C2 Nb1 Si1 (P63mc); PET-OMat-S (machine-learned potential); C44: 42.11 GPa; isotropic Poisson ratio (VRH): 0.315; speed of sound (longitudinal, polycrystalline): 7.713 km/s; vt (polycrystal): 4.011 km/s; Debye temperature ΘD from the average sound velocity: 576.4 K